Simulation summary

At the r²SCAN level, an atomically thin sheet of BN (P-6m2, #187) (layer count 1) shows an electron affinity of 0.82 eV. As measured, BN (cubic, F-43m) has an electron affinity of -0.3 eV.
At the PBEsol level, the (11-20) facet of rhombohedral perovskite LaAlO3 (film thickness 10.7 Å) shows an electron affinity of 2.57 eV.
According to PBE+D3, the (010) surface of monoclinic KO3Cl (P21/m) (14.0 Å film) has an electron affinity of 2.03 eV.
At the PBE level, the (010) facet of Ga5As4Sb (Cm, #8) (film thickness 8.3 Å) shows an electron affinity of 3.81 eV.
According to HSE06, the (110) facet of zircon LuVO4 (film thickness 7.5 Å) has an electron affinity of 4.42 eV.
According to r2SCAN+D3(BJ), an atomically thin sheet of TiPtSe2Te2 (Cm, #8) (2 ML) (remark: doubtful) has an electron affinity of 4.71 eV.
According to PBE+D4, the (010) facet of sinoite (Si2N2O) (film thickness 11.0 Å) has an electron affinity of 3.47 eV.
According to PBE, the (11-20) facet of ScAlN2 (R3m, #160) (film thickness 6.6 Å) has an electron affinity of 2.35 eV.
At the PBE level, the (11-20) facet of In4NP3 (R3m, #160) (film thickness 6.1 Å) shows an electron affinity of 4.45 eV.
At the PBE level, the (11-20) facet of CdHgTe2 (P3m1, #156) (film thickness 9.2 Å) shows an electron affinity of 3.86 eV.
At the PBEsol level, the (010) surface of Ta2O5 (Pmmn) (19.5 Å film) shows an electron affinity of 4.77 eV. Experimentally, Ta2O5 (phase not stated) has an electron affinity of 3.2 eV.
At the LDA level, the (10-11) facet of 2H-Ge (10.9 Å slab, dangling bonds saturated with H) shows an electron affinity of 3.43 eV.
At the MS2 level, the (110) facet of zinc-blende MgO (film thickness 6.5 Å) shows an electron affinity of 2.51 eV. In experiments on MgO (Fm-3m), the electron affinity is 1 eV.
At the LDA level, the (100) facet of Ga5NP3As (Imm2, #44) (film thickness 7.5 Å) shows an electron affinity of 4.73 eV.
At the r²SCAN level, the (10-10) facet of LiCl (P6_3mc, #186) (film thickness 13.6 Å) shows an electron affinity of 1.37 eV.
According to PBE+D3, the (110) facet of thortveitite-type In2Si2O7 (film thickness 5.2 Å) has an electron affinity of 5.27 eV.